monoclinic Tl2Pb2Se3(1 1 0) (space group C2/m), 12.4 Å thick layer by GAM => electron affinity 3.39 eV
monoclinic SnSi9 (space group Cm), P atom occupying a Si lattice site (P_Si) (site 1 of 5), 1 out of 27 by HSE06 => calculated widest gap near the Fermi level 0.521 eV, calculated gap between filled and empty levels 0.000 eV
monoclinic Ba4Au2AsP (space group P2/m), Si atom occupying a P lattice site (Si_P), 1 out of 4 by r²SCAN => lattice constant a 8.092 Å, lattice constant b 4.809 Å, lattice constant c 8.242 Å, mean distance from the doped site to its 6 nearest neighbours 3.327 Å, change in volume per atom 0.522 %
tetragonal TiVAs(1 0 1) (space group P4/nmm), 9.5 Å thick layer by HSE06 => density of states within about 0.2 eV of the Fermi level 0.499 states/eV per atom
PtPd3Ni4 (space group I4/mmm), (100) surface, 5.7 Å film by r²SCAN => mean distance to the nearest neighbour 2.582 Å, distance between the film's outermost nuclei 3.878 Å, shortest distance between two atoms 2.547 Å
orthorhombic Ti3SiO (space group Cmcm) by vdW-DF3-opt2 => density of states within about 0.4 eV of the Fermi level 0.524 states/eV per atom
cubic Ti3SnC (space group Pm-3m) by MACE-MPA-0 (machine-learned potential) => longitudinal speed of sound in a polycrystal 6.135 km/s, transverse speed of sound in a polycrystal 3.391 km/s, elastic Debye temperature 456.1 K
monoclinic TaPt5(0 1 0) (space group C2/m), 7.8 Å thick layer by HSE06 (remark: doubtful: it includes the strain energy of another functional's geometry) => surface energy 2.43 J/m2
UPb2TeO8 (space group P21/c), (001) surface, 7.9 Å film by HISS => calculated band gap 4.45 eV
cubic Mn4N (space group Pm-3m), Bi atom occupying a Mn lattice site (Bi_Mn) (12-fold site), Bi doping level: 12.5% by PBEsol (remark: doubtful) => lattice constant a 3.782 Å, mean distance from the doped site to its 12 nearest neighbours 2.674 Å, change in volume per atom 8.063 %
CdZn4Se4Te (space group Imm2), (010) surface, 4.1 Å film by PBEsol => electron affinity 3.46 eV
monoclinic AgZnBi (space group C2/m), Sb atom occupying a Zn lattice site (Sb_Zn), 1 out of 8 by SCAN+rVV10 => density of states within about 0.4 eV of the Fermi level 0.296 states/eV per atom